First-principles data

Task: estimate the r2SCAN result for La2Ni6GaSi in C2/m.
Answer: formation energy -0.44 eV per atom

Task: estimate the r²SCAN+rVV10 result for Li(NH₃)₂Br in #15.
Answer: formation energy -0.66 eV per atom

Q: What does r2SCAN give for Ca₃Mg₉Rh₂ in #71?
A: The formation energy is -0.15 eV per atom.

Q: What does r²SCAN+rVV10 give for Rb2Sc2PaTe6 in C2/m?
A: The formation energy is -1.36 eV per atom.

Q: What does r2SCAN give for Sr₂Rh₄Sb₃ in #64?
A: The formation energy is -0.67 eV per atom.

Q: What does r2SCAN give for Sr2PdCuGa4 in Amm2?
A: The formation energy is -0.54 eV per atom.

Task: estimate the r²SCAN+rVV10 result for Tl₃TaSe₂S₂ in #42.
Answer: formation energy -0.74 eV per atom

Q: What does r²SCAN+rVV10 give for C₁₂H₃₂Se₂Si₄ in #2?
A: The formation energy is -0.16 eV per atom.